Simulation summary

The (11-20) surface plane of MgYCuP2 (P3m1) (12.0 Å thick) was studied in WC, where its IP equals 3.70 eV. The (110) surface plane of LaNiBi (F-43m) (11.7 Å thick) was studied in r2SCAN, where its surface energy σ equals 0.95 J m⁻². SrMgAlSi3 (P3m1) was studied in WC (remark: doubtful: it includes the strain energy of another functional's geometry), where its formation enthalpy equals -0.18 eV per atom. ScRuNiZn (F-43m) was studied in OFR2 (remark: doubtful: it includes the strain energy of another functional's geometry), where its formation enthalpy equals -0.29 eV per atom. Within LDA, a neutral potassium monovacancy (V_K) in K2AuBr4 (P4/mmm) (supercell of 28 atoms) is found to have an average DOS within approximately ±0.4 eV of the Fermi level of 0.325 states/eV per atom. Within PBEsol+DMFT, a neutral copper monovacancy (V_Cu) in L21 Ni2CuSb (supercell of 32 atoms) is found to have a maximum PM-phase persistent d-shell moment of 0.058 μB and a max. d-shell μ_inst of 0.928 μB. Al substituting for Zn (site 2 of 3) in Zn5SeTe4 (I-4m2) (1 in 15) was studied in r2SCAN, where its calculated largest spacing between adjacent energy levels near the Fermi level equals 1.576 eV and its calculated gap between the highest occupied and lowest unoccupied levels equals 0.000 eV. The (110) surface plane of Ti3MoCu2 (P4/mmm) (6.7 Å thick) was studied in r2SCAN, where its work function equals 4.38 eV. The (11-20) surface plane of Mg3Pd (P6_3/mmc) (6.9 Å thick) was studied in SCAN+rVV10 (remark: doubtful: it includes the strain energy of another functional's geometry), where its surface energy σ equals 1.08 J m⁻². Gallium at the cadmium position (Ga_Cd) in chalcopyrite cadmium silicon arsenide (Ga doping level: 10%) was studied in LDA, where its calculated largest spacing between adjacent energy levels near the Fermi level equals 0.497 eV and its calculated gap between the highest occupied and lowest unoccupied levels equals 0.000 eV. When undoped CdSiAs2 (chalcopyrite, I-42d) is measured, the band gap is 1.55 eV (at Γ). The (100) surface of Ti2NbCN2 (I4mm) (6.1 Å film) was studied in r2SCAN, where its mean nearest-neighbour distance equals 2.039 angstrom, its vertical distance between the film's topmost and bottommost nuclei equals 4.599 angstrom and its minimum atomic pair distance r_min equals 1.983 angstrom. A neutral tantalum-on-iridium antisite (Ta_Ir) in TaIrZn2 (I-4m2) (vs. pure elements, 32 atoms/cell) was studied in PBEsol, where its E_f equals 3.03 eV. Within SOGGA, a neutral nickel monovacancy (V_Ni) in Co3NiP4 (Pm) (vs. pure elements, 32 atoms/cell) (remark: doubtful: it includes the strain energy of another functional's geometry) is found to have an E_f of 1.53 eV. Within r2SCAN, the (100) surface plane of ordered Mg0.75Zn0.25O (Imm2) (3.5 Å thick) is found to have an IP of 5.33 eV. The (100) surface of ZnInNO (Pca21) (11.7 Å film) was studied in r2SCAN, where its IP equals 5.51 eV. Within PBEsol, silicon at the arsenic position (Si_As) in In4NPAs2 (P-42m) (1/8 substitution) is found to have a substitutional energy of 1.41 eV. Within v2-sregTM, Fe7Pt3Ni2 (P2/m) is found to have an average DOS within approximately ±0.4 eV of the Fermi level of 0.773 states/eV per atom, an electron spin polarization in an energy window around EF of -46.78 % and a maximum local spin moment of 2.792 μB. Within PET-OMAD-S (machine-learned potential), indium at the zinc position (In_Zn) (site 2 of 5) in Y2AuZn7 (C222) (1/21 substitution) is found to have a substitutional energy of -0.03 eV. Within HSE06, the (010) surface plane of ordered CdS0.4Se0.2Te0.4 (Cm) (8.7 Å thick) is found to have a mean nearest-neighbour distance of 2.569 angstrom, a vertical distance between the film's topmost and bottommost nuclei of 7.353 angstrom and a minimum atomic pair distance r_min of 2.472 angstrom. Cadmium at the gold position (Cd_Au) in BaCa2Au2 (I4/mmm) (1/10 substitution) was studied in r2SCAN+SOC, where its average DOS within approximately ±0.4 eV of the Fermi level equals 0.721 states/eV per atom. Vanadium at the niobium position (12-fold site) in Nb5As4 (I4/m) (1/15 substitution) was studied in r2SCAN, where its substitutional energy equals 0.26 eV. Within r2SCAN, Mn2Hf2ZrS8 (C2) is found to have a conduction-band effective mass of 0.69 m0. La2NiGa10 (I4/mmm) was studied in PBEsol, where its average DOS within approximately ±0.4 eV of the Fermi level equals 0.249 states/eV per atom. Within r2SCAN+D3(BJ), B substituting for Se (site 2 of 2) in epsilon-InSe (P-6m2) (1 in 16) is found to have a length of lattice vector a of 4.022 angstrom, a lattice constant c of 16.66 angstrom, an avg. dopant–NN distance (3 neighbors) of 2.271 angstrom and an atomic volume change ΔΩ/Ω0 of -1.325 %. Within HSE12s, the (001) surface of Ti2NbIn (Cmcm) (7.1 Å film) is found to have an average DOS within approximately ±0.2 eV of the Fermi level of 0.995 states/eV per atom. MnFe2Co (Pmm2) was studied in r2SCAN, where its average DOS within approximately ±0.2 eV of the Fermi level equals 0.504 states/eV per atom, its electron spin polarization in an energy window around EF equals -41.84 % and its maximum local spin moment equals 3.504 μB. Within r2SCAN+SOC, the (010) surface plane of CsTlCu2Cl4 (I222) (4.0 Å thick) (remark: doubtful: it includes the strain energy of another functional's geometry) is found to have a surface energy σ of 0.13 J m⁻². Iron at the copper position (Fe_Cu) in Ti5CuSb2 (C2/c) (1/4 substitution) was studied in PET-OMat-S (machine-learned potential), where its substitutional energy equals -0.38 eV. Within PBEsol, a neutral strontium monovacancy (V_Sr) in Sr2CoNbO6 (Fm-3m) (vs. pure elements, 40 atoms/cell) (remark: doubtful) is found to have an E_f of 6.90 eV. Within TM, a neutral Sr vacancy in SrMoF6 (Fm-3m) (32-atom cell) is found to have an electron spin polarization in an energy window around EF of 97.13 %, a total magnetic moment per cell of 6 μB and a maximum local spin moment of 1.785 μB. Within WC, the (010) surface plane of SrLaAgSTe2 (Cmcm) (21.6 Å thick) is found to have an IP of 3.65 eV. Zinc at the arsenic position (Zn_As) (8-fold site) in niobium diarsenide (C2/m) (1/24 substitution) was studied in r2SCAN, where its substitutional energy equals 2.20 eV.